Computed values

crystal; space group; system; method; remark; result
MgAl2O4 spinel; No. 227; Nb replacing Al; HSE06 hybrid DFT; -; "highest stable charge 2 e; lowest stable charge -1 e"
a-In-Zn-O (cation ratio In:Zn = 1:2); -; "O atom (bonded to 4 Zn; 3.55 Å from the defect) at interstitial H (charge -1; as a hydroxyl; nearest metals Zn at 2.5 Å, Zn at 2.7 Å, In at 2.8 Å, Zn at 2.8 Å and In at 3.1 Å)"; r2SCAN meta-GGA; "not checked against measurements; a learned potential made the glass; it may ionize in a larger cell; metals trap two of the electrons, and in HSE06 such forms are almost never as stable as charge +1; includes a lasting rearrangement of the glass; without the cell's charged background, about 0.2 eV higher per unit of positive charge; with the core hole its sign may differ"; "initial-state O 1s binding-energy shift (relative to its element's mean in the defect-free film) -0.14 eV; initial-state O 1s binding-energy shift (relative to the same atom without the defect) 0.04 eV"
clean θ-TaN(0001) slab terminated in Ta; -; ordered monolayer of the thiol C6H6S (R-SH → RS* + ½ H2, R = phenyl), 3.84 molecules per square nanometre, with 2 in the computational cell; BEEF-vdW on rev-vdW-DF2 geometries; "this kind of calculation missed its lab check; such changes were mostly too negative; a ring has leant over, and binds through its carbons"; change in work function on coating -2.06 eV
β-Ga2O3; No. 12; pair made of Ca replacing Ga and an O monovacancy, most stable geometry for each charge state; HSE06 hybrid DFT; "the supercell may bias an open shell's anisotropy; not checked against measurements"; "lowest principal value of the elastic dipole (positive if it expands the crystal) (charge +2, Fermi level at the valence band top) 2.4 eV; middle principal value of the elastic dipole (positive if it expands the crystal) (charge +2, Fermi level at the valence band top) 7.4 eV; highest principal value of the elastic dipole (positive if it expands the crystal) (charge +2, Fermi level at the valence band top) 10.8 eV"
the aqueous cleavage of the Si-O bond of Si-OH at a corner of the cage Si4O6, whose other corners bear H (a cluster model of SiO2) by water (helped by H3PO4); -; 3 further explicit waters, etchant at 1 mol/L, associative path; LC-ωPBE-D3(BJ)/SMD//B3LYP-D4; "this method missed its lab check; in ωB97M-V/SMD it lies below a neighboring minimum, so is no barrier from that side; a structure keeps a stray imaginary mode"; Gibbs energy of the second transition state relative to the separated reactants (2 H transfers, 25 °C) 48.7 kJ/mol
bare TiN(100) surface; -; "surface N atom (bonded to 5 Ti, and to Mg of the adsorbate; 0.1 Å above the adsorbate-free surface's top heavy atom) beside intact adsorbed MgCp2, coverage = 0.86/nm2"; r2SCAN ΔSCF on r2SCAN+rVV10 geometries; "its lab check passed, but had no case like this; partly dissociated, with a bond stretched by over 18%"; "core-level N 1s binding energy (from the Fermi level, calibrated to one measured line) 397.14 eV; core-level N 1s binding-energy shift (relative to the substrate's own line) -0.08 eV; initial-state part of the N 1s shift (relative to the substrate's own line) -0.06 eV; final-state (screening) part of the N 1s shift (relative to the substrate's own line) -0.02 eV"
m-HfO2(001) on a-SiO2; -; "O atom (bonded to 2 Si at 1.58 to 1.70 Å with an angle of 133°; 3.1 Å from the defect's centre; 2.8 Å into the amorphous SiO2 from the interface) at an O vacancy with added 2 F (charge -2; 0.2 Å into the amorphous SiO2 from the interface) in a stack"; r2SCAN ΔSCF on HSE06 geometries; "atoms' shifts narrowly missed their lab check; one small model of the interface; atoms move off their sites"; core-level O 1s binding-energy shift (relative to the same atom without the defect) -2.71 eV
the gas-phase reaction GaMe2(CF3) → GaMe(CF3) + Me; -; -; a collision-limit estimate on CCSD(T)//PBE0-D3(BJ); not checked against measurements; "log10 of an upper bound on the high-pressure rate constant in s⁻¹ (200 °C) -17.7; log10 of an upper bound on the high-pressure rate constant in s⁻¹ (300 °C) -11.5; log10 of an upper bound on the high-pressure rate constant in s⁻¹ (400 °C) -7.1"
ZnO; -; pair made of Li replacing Zn and Na replacing Zn, most stable geometry for each charge state; HSEsol; not checked against measurements; "relaxation volume (charge -1, Fermi level at the valence band top) 2.8 Å³; relaxation volume (charge -1, Fermi level at the conduction band bottom) 0.5 Å³; slope of the formation energy with tensile biaxial strain in the (001) plane (charge -1, Fermi level at the valence band top) -18 meV/%; slope of the formation energy with tensile strain under uniaxial stress along [100] (charge -1, Fermi level at the valence band top, minimum over orientations) -11 meV/%; slope of the formation energy with tensile strain under uniaxial stress along [100] (charge -1, Fermi level at the valence band top, maximum over orientations) 6 meV/%"
low-cristobalite SiO2(101) (single-silanol coverage: 4.9 nm⁻²); -; band of the torsion of OH bonded to Hf (one mode per cell) at the reacting site after the step Hf-O-H* + Hf(NMe2)4 → Hf-O-Hf(NMe2)3* + HNMe2 (earlier: HfCl4 binds at O-H and loses Cl as HCl, then H2O replaces the grafted group's Cl with OH, releasing HCl (three times)), slab model with a cell area of 1.6 nm²; r2SCAN+rVV10; "such values missed their lab check in r2SCAN+rVV10; the product may have lower forms; less sure, as it couples to atoms that were held"; "harmonic wavenumber 317 cm-1; harmonic wavenumber with D in place of H 269 cm-1"
the second intermediate in the aqueous cleavage of the Si-N bond of Si(NH2)2(OH)-NH2 (a cluster model of silicon nitride) by H3PO4 with H3O⁺; -; "3 further explicit waters, etchant at 1 mol/L, its parts already together, associative path; at this point: adduct"; B3LYP-D4/C-PCM; -; Si-N distance (bond to the leaving group) 1.928 Å
wurtzite GaN alloyed with Mg and Si at 8.33% and 8.33% of the cation sites, respectively; -; (0001) film, +2% biaxial strain, one Ga40Mg4Si4N48 SQS, lowest-barrier unconstrained switching path found, 48 f.u.; r2SCAN meta-GGA; not checked against measurements; switching barrier 92.8 meV per formula unit
amorphous In-Ga oxide (In:Ga = 1:2); -; "O atom (bonded to 1 In and 2 Ga; 3.83 Å from the defect) at an O vacancy (charge +2; the missing O was bonded to 2 In and 1 Ga; nearest metals Ga at 2.2 Å, In at 2.5 Å, Ga at 2.5 Å, In at 2.9 Å and In at 3.5 Å)"; HSE06 on r2SCAN geometries; "such values missed their lab check; a learned potential made the glass"; quadrupole coupling C_Q of ¹⁷O 3.41 MHz
a-In-Zn-O (cation ratio In:Zn = 2:1); -; O atom (bonded to 2 In and 2 Zn at 1.97 to 2.41 Å), defect-free, melt-quenched sample 5; LAK on r2SCAN geometries; "such values missed their lab check; a learned potential made the glass"; quadrupole coupling C_Q of ¹⁷O -2.34 MHz
amorphous Ga-Zn oxide (Ga:Zn = 5:1); -; "O atom (bonded to 1 Ga and 2 Zn; 3.09 Å from the defect) at an O vacancy holding one H (charge -1; as H on metal; the missing O was bonded to 2 Ga and 1 Zn; nearest metals Ga at 1.4 Å, Ga at 1.8 Å, Zn at 2.8 Å, Ga at 3.2 Å and Ga at 3.3 Å)"; r2SCAN meta-GGA; "such values missed their lab check; a learned potential made the glass; metals trap two of the electrons"; "quadrupole coupling C_Q of ¹⁷O 5.24 MHz; field-gradient asymmetry η 0.80"
amorphous In-Ga-Zn-O (In:Ga:Zn = 5:1:6); -; "O atom (bonded to 3 In and 1 Zn; 3.56 Å from the defect) at an O vacancy (charge +2; the missing O was bonded to 4 Zn; nearest metals Zn at 2.5 Å, Zn at 2.6 Å, Zn at 2.6 Å, Zn at 2.9 Å and Zn at 3.0 Å)"; r2SCAN meta-GGA; "such values missed their lab check; a learned potential made the glass"; "quadrupole coupling C_Q of ¹⁷O -1.57 MHz; field-gradient asymmetry η 0.21"
gas-phase dissociative ionization e⁻ + Zr(NMe2)3(O2CH) → Zr(NMe2)3 + O2CH⁺ (rearranged) + 2 e⁻; -; -; r2SCAN-D4//ωB97X-D3(BJ); not checked against measurements; thermochemical threshold energy at 0 K 13.14 eV
gas-phase abstraction pathway from TaCl5 + GeH3 to TaCl4 + GeH3Cl; -; -; ωB97X-D3(BJ); -; "Hirshfeld charge on the Ta in the first product 0.54 e; Ge-Cl distance (new bond in the second product) 2.15 Å; Ge-Cl Mayer bond order (new bond in the second product) 1.01; Hirshfeld charge on the Ge in the second product 0.33 e"
amorphous In-Ga-Zn oxide (In:Ga:Zn = 3:2:1); -; "Ga atom (bonded to 4 O; to 5 O without the defect; 2.38 Å from the defect) at an O vacancy with two H 2.1 and 4.1 Å away (charge +2; as one H on metal and a hydroxyl; the missing O was bonded to 1 In and 2 Ga; the metals nearest to the vacant site are Ga at 2.4 Å, In at 2.5 Å, Ga at 2.6 Å, In at 3.2 Å and In at 3.3 Å)"; HSE06 on r2SCAN geometries; "such values missed their lab check; a learned potential made the glass"; quadrupole coupling C_Q of ⁷¹Ga 21.8 MHz
Mo; No. 229; Ru_Mo-C_i pair, 108-site supercell, pair separation 2.11 Å, 4 common host neighbors, C coordinated by 5 Mo; r2SCAN meta-GGA; -; shortest C-Mo distance 1.95 Å
O-adsorbed GaAs(110) (θ = 26.6 O/nm², initially adsorbate-free surface); -; removal of one surface atom as GaO(g), in-plane supercell area: 1.35 nm2; HSE06//r2SCAN+rVV10; "not checked against measurements; a rebuilt layer, which a real surface needn't reach; an upper bound"; removal energy (at the easiest site found, with any ligands taken from the surface) 5.48 eV
a-In-Zn-O (cation ratio In:Zn = 1:5); -; "O atom (bonded to 3 In and 1 Zn; 3.41 Å from the defect) at an O vacancy (charge +2; the missing O was bonded to 1 In and 3 Zn; nearest metals Zn at 2.4 Å, Zn at 2.5 Å, Zn at 2.7 Å, Zn at 3.1 Å and In at 3.1 Å)"; r2SCAN meta-GGA; "such values missed their lab check; a learned potential made the glass; includes a lasting rearrangement of the glass"; "quadrupole coupling C_Q of ¹⁷O -2.91 MHz; field-gradient asymmetry η 0.44"
the gas-phase protolysis WH2Cp2 + (CH3)3CNH2 → WH((CH3)3CNH)Cp2 + H2; -; -; PW6B95-D3(BJ)//ωB97X-D3(BJ); the same calculation in ωB97M-V missed its lab check on activation energies; activation enthalpy at 298 K (from separated reactants, singlet path) 264.3 kJ/mol
amorphous phase of Zr2Al2O7; -; reaction Al-O + H2 → Al-H + H-O of one molecule with one Al-O bond, scission of one typical 1.83 Å bond, first shell of attacked Al: 5 O, of departing O: 2 Al + 1 Zr, O-centered angles involving this bond 105° and 152°; r2SCAN+rVV10; "a learned potential made the glass; other bonds change too"; "zero-point correction to the transition-state energy (relative to the free gas and the empty glass) 0.14 eV; zero-point correction to the reaction energy (from the free gas and the empty glass) 0.26 eV"
bare Ag(100); -; recoil ejection of Ag from the surface, kick along the outward normal to the Ag atom, which has 8 Ag-Ag bonds to the surface and is outermost, 1.33 nm² cell at 0 K, one trajectory after a recoil of 3.781 eV; r2SCAN molecular dynamics; -; "rise of the Ag (at 204.38 fs) 3.52 Å; rise of the Ag (at 264.38 fs) 4.03 Å"
a-Ga-Zn-O (cation ratio Ga:Zn = 1:1); -; "O atom (bonded to 3 Ga; 3.66 Å from the defect) at an O vacancy (charge 0; the missing O was bonded to 3 Ga; nearest metals Ga at 1.5 Å, Ga at 1.9 Å, Ga at 2.1 Å, Zn at 3.2 Å and Zn at 3.6 Å)"; r2SCAN meta-GGA; "not checked against measurements; a learned potential made the glass; includes a lasting rearrangement of the glass; with the core hole its sign may differ"; "initial-state O 1s binding-energy shift (relative to its element's mean in the defect-free film) 0.28 eV; initial-state O 1s binding-energy shift (relative to the same atom without the defect) -0.09 eV"
adsorbate-free CoSi2(111) cut to expose an intact Si-Co-Si sandwich layer; -; "surface Si atom (bonded to 3 Co and 3 Si, and to Ta of the adsorbate; level with the adsorbate-free surface's top heavy atom) beside intact adsorbed TaF5, coverage = 0.91/nm2"; r2SCAN+rVV10; partly dissociated, with a bond stretched by over 18%; "shortest bond length Si-Co 2.24 Å; longest bond length Si-Co 2.26 Å; shortest bond length Si-Si 2.59 Å; longest bond length Si-Si 2.60 Å; bond length Si-Ta (to the adsorbate) 3.11 Å"
crystalline ZnSe (F-43m) containing 6.25 Cl_Se impurities per hundred Se sites (1.4×10²¹ cm⁻³); -; periodic dopants in charge state q = 0, undoped lattice parameters from r2SCAN, w/o SOC; HSE06 on r2SCAN geometries; not checked against measurements; dopant scattering potential for electrons (rms matrix element times cell volume, between states 1.11 Å⁻¹ apart and 1.25 eV from the band edge) 50 eV Å³
clean Ir(111); -; band of the rock of NH2 bonded to two Ir (2 modes per cell) at the reacting site after the step N2H4 → NH2* + NH2* (N2H4 dissociates at its N-N bond), slab model with a cell area of 1.0 nm²; DFT (PBEsol); "such values missed their lab check in r2SCAN+rVV10; the product may have lower forms"; harmonic wavenumber (intensity-weighted mean) 707 cm-1
OH- and H-passivated Si(100)-2×1 (one of each per dimer, OH lining one side of the row and H the other); -; Ti atom (bonded to 4 O, and to O of the surface) of intact adsorbed Ti(OMe)4, coverage = 0.85/nm2; r2SCAN ΔSCF on r2SCAN+rVV10 geometries; "its lab check passed, but had no case like this; the surface is metastable, as it has a lower form; its calibration, in a metal, may not carry over; at best metastable, as a reacted form is lower; less sure, as electrons probably drifted into a level that the hole pulls down; less sure for a transition metal in a compound"; core-level Ti 2p3/2 binding energy (from the vacuum level of the adsorbate-free surface, calibrated to one measured line) 461.84 eV
S on Si's site near the interface of SiO2 on Si0.75Ge0.25(001) strained to Si; -; in the Si0.75Ge0.25, 3.9 Å away from interface 1; TASK; "one site in one model; shallow levels aren't counted"; "stable charge with the Fermi level at the VBM of Si0.75Ge0.25 1 e; stable charge with the Fermi level at the CBM of Si0.75Ge0.25 0.00 e"
a shorted capacitor of polar (Pca21) ZrO2 (001) between W(110) electrodes; -; 8 cation planes thick, bcc W strained to fit the film, abrupt single-domain model, polarization counted from cubic fluorite, with 1/2 F added for each outermost cation at its top interface, polarized toward the top interface; PBEsol on r2SCAN+rVV10 geometries; not checked against measurements; out-of-plane electric field in the film (negative if it opposes the polarization) 0.9 MV/cm